Computed values

Si(111), with one H on each top Si atom, then modified (added H: 5.2 per nm²), recoil ejection of SiH3 from the surface, kick along the outward normal to the group SiH3 as a whole, which has 1 Si-Si bond to the surface and whose Si lies 0.55 Å below the highest atom, 1.15 nm² cell at 0 K; HSE06 on r²SCAN geometries (remark: the same calculation in r2SCAN missed its lab check on differences between elements' cohesive energies); unrelaxed removal energy of neutral SiH3 (all atoms fixed) 2.95 eV
β-Si3N4(0001) with 6.0 NH2 and 6.0 NH per nm², then modified (added HCl: 0.7 per nm²), recoil ejection of Cl from the surface, kick along the outward normal to the Cl atom, which has no covalent bonds to the surface and is outermost, 1.50 nm² cell at 0 K; PBEsol on r²SCAN geometries (remark: not checked against measurements; it's an ion on the surface but leaves neutral, so this includes moving an electron); E_removal (neutral Cl to infinite separation, unrelaxed) 5.58 eV
Si0.5Ge0.5(100)-(2×1):H surface with one H bonded to each dimer atom, recoil ejection of GeH from the surface, kick along the outward normal to the group GeH as a whole, which has 1 Ge-Ge and 2 Ge-Si bonds to the surface and whose Ge lies 1.46 Å below the highest atom, 1.22 nm² cell at 0 K; RPBE on r²SCAN geometries (remark: not checked against measurements); unrelaxed removal energy of neutral GeH (all atoms fixed) 5.41 eV
bare α-quartz SiO2(0001), closed by siloxane bridges, recoil ejection of O from the surface, kick 25° from the outward normal at a random open azimuth to the O atom, which has 2 O-Si bonds to the surface and is outermost, 1.44 nm² cell at 0 K; HSE06 on r²SCAN geometries (remark: not checked against measurements); E_removal (neutral O to infinite separation, unrelaxed) 8.78 eV